Calculated properties

amorphous HfO₂ with 6.7×10¹⁴ OH/cm², reaction Hf(NMe2)4 → HfC8H24N4(H)* (in which the surface's O-H bond parts, with what it took from the surface in brackets; Hf(NMe2)4 = tetrakis(dimethylamido)hafnium) at a full inhibitor layer of octylphosphonic acid (bound by OctPO3H2 + OH* → PC8H17O3* + H* + H2O; 5.0 per nm²), less one molecule per cell,, surface cell area 1.19 nm², p = 10 Pa; transition-state theory on rev-vdW-DF2//r²SCAN+rVV10 (remark: not checked against measurements; from a constrained structure, not a true saddle; one patch of a glass that a learned potential made; the final products' energy is unknown; the reference layer relaxed to a lower form; with estimated vibrations); log10 of the net turnover frequency in s⁻¹ at 150 °C, neglecting competing reactions: -45.8; log10 of the net turnover frequency in s⁻¹ at 250 °C, neglecting competing reactions: -38.1; log10 of the net turnover frequency in s⁻¹ at 350 °C, neglecting competing reactions: -32.8
amorphous InGaZnO₄ with 6.9×10¹⁴ OH/cm², tricarbonyl(trimethylenemethane)ruthenium adsorbed on a full inhibitor layer of aniline (bound by aniline + OH* → C6H6N* + H2O; 4.3 per nm²), less one molecule per cell,, surface cell area 1.16 nm², p = 10 Pa; transition-state theory on optB88-vdW//r²SCAN+rVV10 (remark: not checked against measurements; one patch of a glass that a learned potential made; the slab has a lower form; with estimated vibrations); log10(θ) at adsorption-desorption equilibrium for the intact molecule, 250 °C, reactions ignored: -5.8
clean ruthenium (0001) surface, reaction Hf(MeCp)2Me2 → C14H19Hf* + H* (by C-H scission; Hf(MeCp)2Me2 = dimethylbis(methylcyclopentadienyl)hafnium) at a full inhibitor layer of butanethiol (bound by BuSH → C4H9S* + ½ H2; 5.7 per nm²), 1.57 nm² of surface per supercell; optB88-vdW//r²SCAN+rVV10 (remark: not checked against measurements; from a constrained structure, not a true saddle); TS energy relative to separated reactants: 5.33 eV; activation energy from the adsorbed state: 6.13 eV; change in transition-state energy on inhibition, inhibited minus uninhibited, most favourable site on each surface: 7.00 eV
AlN(0001) surface (3/4 ML NH₂ + 1/4 ML NH₃ atop Al) bearing N-MoO₂Br* formed from N-H* and MoO₂Br₂ with release of HBr, H2 adsorbed, 1.00 nm² of surface per supercell; r²SCAN+rVV10 (remark: the polar slab has an unscreened field; the precursor's own reaction is doubtful); Δμz of the cell on adsorption, with z along the outward normal and positive meaning positive end outward: 0.01 e Å; zero-point correction to the adsorption energy, ΔE_ZPE: 0.05 eV; adsorption entropy ΔS_ads at 250 °C and 1 bar, harmonic approximation: -70 J/(mol K)
H-covered Si₀.₅Ge₀.₅(100)-(2×1) in which both atoms of every dimer carry one H each, MoF6 adsorbed, 1.22 nm² of surface per supercell; rev-vdW-DF2//r²SCAN+rVV10 (remark: not checked against measurements; an electron probably moves on adsorption; one random arrangement of the alloy); molecular ΔE_ads (negative for binding): -0.59 eV
Ge(100)-(2×1), with one H on each dimer atom, reaction Ge-H* + MoOCl4 → Ge-(MoOCl4·H)*, 1.28 nm² cell; r²SCAN+rVV10; dTS(H–Mo) of the bond formed in the reaction: 1.76 Å; dTS(O–Ge) of the bond formed in the reaction: 2.22 Å; dTS(Ge–H) of the bond cleaved in the reaction: 1.78 Å; lower limit on the imaginary-mode wavenumber at the TS: 139 1/cm
NH₂/NH-terminated amorphous Si₃N₄ (4.3 NH₂/nm², 4.3 NH/nm²), reaction Ru(acac)2(CO)2 → Ru(acac)2(CO)* + CO (Ru(acac)2(CO)2 = bis(acetylacetonato)dicarbonylruthenium), surface cell area 2.33 nm², p = 10 Pa; transition-state theory on HSE06-D3(BJ)//r²SCAN+rVV10 (remark: r2SCAN+rVV10 missed its lab check on sticking probabilities; its edge-sharing tetrahedra may be unusually reactive; one patch of a glass that a learned potential made; the saddle may be that of another motion; the slab has a lower form; with estimated vibrations); log10 of the net turnover frequency in s⁻¹ at 150 °C, neglecting competing reactions: -12.6; log10 of the net turnover frequency in s⁻¹ at 250 °C, neglecting competing reactions: -11.1; log10 of the net turnover frequency in s⁻¹ at 350 °C, neglecting competing reactions: -10.0; log10 of the net turnover frequency in s⁻¹ at 450 °C, neglecting competing reactions: -9.3
Cu(100) carrying one Cl per two surface atoms in fourfold hollows, c(2×2) ordered, reaction Ru(tmm)(CO)3 → C7H5O3Ru* + H* (by C-H scission, on the surface's metal atoms; Ru(tmm)(CO)3 = tricarbonyl(trimethylenemethane)ruthenium), 1.01 nm² of surface per supercell; optB88-vdW//r²SCAN+rVV10 (remark: r2SCAN+rVV10 missed its lab check on barriers; a higher saddle may lie on the way); activation energy from the adsorbed state: 2.57 eV; TS energy relative to separated reactants: 2.01 eV